SCAN+rVV10 predicts that Ga2SeS (C2/m) has an E_form of -0.67 eV per atom.